DFT results

RPBE//r2SCAN+rVV10 gives the etch step CH2F2(g) → CH2F (on 1 Si) + F (on 1 Si) (CH2F2 breaking its C-F bond) on bare silicon (111) surface, 2×2 adatom–rest-atom reconstruction (1.54 nm² cell) (remark: not checked against measurements) an adsorption energy before reaction (negative if bound) of 0.08 eV and an E(product) − E(separated reactants) of -2.66 eV.
rev-vdW-DF2//r2SCAN+rVV10 predicts that the reaction O2 → O* + O* (dissociative adsorption) on clean copper (111) surface (0.88 nm² cell) (remark: not checked against measurements) has an adsorption energy before reaction (negative if bound) of -0.92 eV, an energy of the product relative to the separated reactants of -2.98 eV and a ΔE_rxn from the separated reactants to the product, at the most favourable site found of -3.25 eV.
r2SCAN+rVV10 predicts that the etch step (*N)2(*NH)SiH + H2O(g) → (*N)(*NH)SiH(OH) + *NH (H2O breaking the Si-N back bond (to *N)) on β-Si3N4(0001) with 6.0 Si-H and 6.0 NH per nm² (1.50 nm² cell) has an interatomic distance between the newly bonded Si and O atoms in the product of 1.64 Å and an interatomic distance between the newly bonded N and H atoms in the product of 1.01 Å.
r2SCAN gives an O atom (bonded to 4 In; 3.93 Å from the defect) at an O vacancy (charge +2; the missing O was bonded to 3 In; nearest metals In at 1.9 Å, In at 2.2 Å, In at 2.5 Å, In at 3.0 Å and In at 3.2 Å) in amorphous In-Zn oxide (In:Zn = 2:1) (remark: not checked against measurements; a learned potential made the glass; without the cell's charged background, about 0.2 eV higher per unit of positive charge; with the core hole its sign may differ) an initial-state ΔBE(O 1s) vs. the O mean in the defect-free film of 0.44 eV and a ΔEB(O 1s, initial state) with respect to the same site in the defect-free cell of -0.08 eV.
r2SCAN molecular dynamics gives one impact of a neutral 35 eV Ar atom on clean MgO(100) (incident along the normal, aimed at a point 0.1 Å from the highest Mg atom, on a line that passes 0.10 Å from Mg at the top and 0.09 Å from O 2.1 Å below the top, slab at 0 K, depths below the host's highest atom, negative above it) (remark: the total energy wasn't well conserved; one trajectory, not a mean) an instantaneous projectile kinetic energy (t = 1 fs) of 35.03 eV, an instantaneous projectile kinetic energy (t = 6 fs) of 35.07 eV, an instantaneous projectile kinetic energy (t = 11 fs) of 35.03 eV, an instantaneous projectile kinetic energy (t = 16 fs) of 34.13 eV, an instantaneous projectile kinetic energy (t = 21.3 fs) of 23.69 eV and an instantaneous projectile kinetic energy (t = 23.7 fs) of 12.09 eV.
HSE06 predicts that a substitutional S impurity at the P site in zinc-blende InP (#216) (in its lowest form at each charge) has a one third of the trace of the isotropic elastic dipole tensor, Tr(P)/3, in the +1 charge state with the Fermi energy at the valence-band edge (positive if the defect expands the lattice) of 1.1 eV.
ωB97M-V/C-PCM//B3LYP-D4 predicts that the cleavage of the Si–O bond by aqueous OH⁻ in the Si(OH)3-OSiH3 cluster model of SiO2 (6 further explicit waters, etchant at 1 mol/L, associative path) (remark: this method missed its lab check) has a reactant-complex free energy at 25 °C, referenced to the free reactants of -19.3 kJ mol⁻¹, an activation free energy ΔG‡ from the isolated reactants to TS1 at 25 °C (H transfer with formation of the Si-O bond) of 36.9 kJ mol⁻¹, a G(adduct intermediate) − G(separated reactants) at 25 °C of 0.8 kJ mol⁻¹, a Gibbs free energy change ΔG on going from the separated reactants to the second TS (Si–O scission) at 25 °C of 27.4 kJ mol⁻¹ and a product-complex free energy at 25 °C, referenced to the free reactants of -20.6 kJ mol⁻¹.
r2SCAN+rVV10 predicts that Pb adatom on a free-standing 1T-SnS2 monolayer containing a single top-layer S vacancy (where it lands from above) has a QB(Pb) of 0.79 e, a Hirshfeld moment on Pb of 0.00 Bohr magnetons, a total magnetisation of 0.0 Bohr magnetons, a closest Pb–S distance of 2.72 Å and a closest Pb–Sn distance of 2.92 Å.